Simulation summary

We ran DFT-PBEsol on NbCo₆Ge₃Si₃ [P6mm, No. 183] and found that its ΔH_f is -0.47 eV per atom.
When ScMoMnCo [P4mm, No. 99] is calculated with DFT-r2SCAN, the magnetic moment per atom is 0.74 μB per atom.
We ran PBE+D3(BJ) on InGa₂N₃ [Cm, No. 8] (-1.5% biaxial strain parallel to (001)) and found that its calculated lowest direct bandgap is 0.768 eV.
We ran DFT-PBE on Ir₂PtNiSi₄ [Pm, No. 6] (ε = +4.5% along [001], all other strain components zero) and found that its nearest-neighbor distance averaged over all atoms is 2.424 Å, its min. Pt–1NN distance is 2.449 Å and its longest Pt bond length in the first coordination shell is 3.105 Å.